First-principles data

At the HSE06 hybrid DFT level, HfWCS in P-6m2 (remark: doubtful: it includes the strain energy of another functional's geometry) shows a heat of formation of -0.68 eV per atom.

According to rev-vdW-DF2, Cs2PtCl2Br2 in Pmm2 ((001) biaxial strain, ε_∥ = -3%, ε_⊥ = 0) has a calculated direct gap E_g,dir of 1.537 eV.

According to DFT-LDA, trigonal BaSi2 (-1.6% [11-20] uniaxial strain) has an average DOS within approximately ±0.2 eV of the Fermi level of 0.345 states/eV per atom, a mean Fermi speed of 6.047 10⁵ m/s, an elastic strain energy of 1.669 meV per atom and a uniaxial stress σ (positive in tension) of -1.538 GPa.

At the HSE06 hybrid DFT level, Ag8SF6 in R-3 shows a calculated direct gap E_g,dir of 1.308 eV.

According to HSE06 hybrid DFT, Mg2Cd3ZnSe6 in C222 has a calculated direct gap E_g,dir of 2.240 eV.

According to HSE06 hybrid DFT, ordered Mg0.5Zn0.5Sc2O4 in R3m (constrained to the MgZnGa4O8 lattice) has a calculated band gap of 5.71 eV.

At the optB86b-vdW level, Ge3Sn in R3m shows an average DOS within approximately ±0.2 eV of the Fermi level of 0.068 states/eV per atom.

As measured, unstrained PbTiO3 (P4mm) has a density of 7.9 g/cm³ (single crystal). According to r2SCAN meta-GGA, tetragonal PbTiO3 in P4mm (-2% [100] uniaxial strain) has a density ρ of 7.548 g/cm³, a mean nearest-neighbour (NN) spacing of 1.977 angstrom, a shortest O–neighbor distance in the first coordination shell of 1.740 angstrom, a first-shell O bond distance (max.) of 1.984 angstrom and a ⟨ε_⊥⟩ of 1.363 %.

At the HSE06+D3(BJ) level, ordered Zr2PSe1.5S0.5 in Pm (-2.25% [100] uniaxial strain) shows an elastic strain energy of 5.205 meV per atom and a uniaxial stress σ (positive in tension) of -3.594 GPa.

According to r2SCAN meta-GGA, TaAl in P2_1/m has an average DOS within approximately ±0.2 eV of the Fermi level of 0.434 states/eV per atom, a mean Fermi speed of 4.684 10⁵ m/s, an intraband plasma frequency ω_p (isotropic average) of 4.377 eV and a ρ × λ (directional average) of 14.28 10⁻¹⁶ Ω m².

According to r2SCAN meta-GGA, Cd2Hg2S3Se in Pmm2 has an average volume per atom of 26.5 Å³ per atom.

According to LDA+SOC, FrAu3S2 in P-3m1 has a hole effective mass (harmonic mean over directions) of 0.366 mₑ.

According to DFT (PBEsol), Cs2NaRhF6 in Fm-3m ((001) plane strained biaxially by +1.5%) has an average volume per atom of 16.7 Å³ per atom.

At the r2SCAN meta-GGA level, B3As2Sb in I-4m2 ((001) plane strained biaxially by -1%) shows a strain perpendicular to the (001) plane of 0.502 %.

At the MACE-MPA-0 (machine-learned potential) level, V2MoRe in F-43m shows a lowest optical phonon frequency at Γ (imaginary shown as negative) of 199.3 1/cm.

According to r2SCAN meta-GGA, Sn2Si3 in Imm2 (at 6 GPa) has an average volume per atom of 23.7 Å³ per atom.

At the r2SCAN meta-GGA level, In7N3Sb4 in R3 (at 2 GPa) shows a lowest optical phonon frequency at Γ (imaginary shown as negative) of 45.48 1/cm.

According to MACE-MPA-0 (machine-learned potential), Ca3BAsO3 in P6_3/mmc has an average volume per atom of 16.8 Å³ per atom.

At the r2SCAN meta-GGA level, AgSbF4 in P4/mmm shows a hole effective mass (harmonic mean over directions) of 1.655 mₑ.

At the HSE12s level, Pt4Sn in I4/m shows an average DOS within approximately ±0.2 eV of the Fermi level of 0.461 states/eV per atom.

At the GW (G₀W₀@PBEsol) level, ZrRhBi in F-43m shows a calculated band gap of 1.35 eV.

At the r2SCAN meta-GGA level, Cu5Ni in P4/mmm (remark: without LO-TO splitting) shows a highest Γ-point phonon frequency of 273 1/cm.

According to rVV10, orthorhombic Sb2Se3 in Pnma (+2% [001] uniaxial strain) has an elastic strain energy of 1.144 meV per atom and a uniaxial stress σ (positive in tension) of 0.623 GPa.

According to DFT (PBEsol), Ba2ZnCdSn2 in C2/m has a calculated band gap of 0.00 eV.